First-principles data

SnGeSiN4 (space group Pm) (-2% biaxial strain in the (001) plane) was studied in PET-OMAD-S (machine-learned potential), where its E_strain equals 9.417 meV per atom and its mean in-plane stress σ_∥ (positive = tensile) equals -5.889 GPa.

Ti2InC MAX phase (at 3 GPa) was studied in DFT (PBEsol), where its change in cell volume equals -2.029 %.

ordered CrSe0.5Te0.5 (space group Amm2) was studied in DFT (PBEsol), where its density of states within about 0.4 eV of the Fermi energy equals 0.686 states/eV per atom and its largest local spin magnetic moment μ_spin equals 3.120 Bohr magnetons.

Within DFT (PBEsol), 21R-SiC (+4.5% uniaxial strain along [0001], other dimensions held) is found to have a directional harmonic mean hole mass ⟨1/m_h*⟩⁻¹ of 0.670 m_0, an E_strain of 33.15 meV per atom and a uniaxial stress σ (positive in tension) of 22.00 GPa. Measurements on unstrained SiC (phase not stated) find a hole mass of 1 m_e (mean value).

ordered ZnS0.75Se0.25 (space group P3m1) (+2% uniaxial strain along [0001], other dimensions held) was studied in DFT-LDA, where its electron effective mass equals 0.14 m_0.

hcp Ni (space group P63/mmc) (-2.4% biaxial strain in the (11-20) plane) was studied in DFT (PBEsol), where its lowest q = 0 optical phonon frequency ν_opt (minus sign if imaginary) equals 150.1 cm^-1.

Within DFT (PBEsol), TaMoGeSi3 (space group Amm2) (-0.75% biaxial strain in the (001) plane) is found to have a volume of 14.1 Å3/atom.

Within r2SCAN meta-GGA, HgAgO (space group F-43m) (remark: without LO-TO splitting) is found to have an ω_max(Γ) of 154 cm^-1.

TaWSi2C4 (space group P3m1) was studied in SCAN, where its density of states within about 0.2 eV of the Fermi energy equals 0.363 states/eV per atom.

Within LDA (VWN), K3Cl2Br (space group P-3m1) is found to have an electron effective mass of 0.36 m_0.

Within DFT (PBE), WO3 (space group Pbca) (+2% uniaxial strain along [001]) (remark: doubtful) is found to have an electron effective mass of 0.37 m_0. Experimentally, unstrained WO3 (P21/c) has an electron mass of 0.9 m_e (298 K, approximate value).

Within DFT-LDA, Ag2Cl3 (space group R-3c) is found to have a density of states within about 0.2 eV of the Fermi energy of 0.972 states/eV per atom.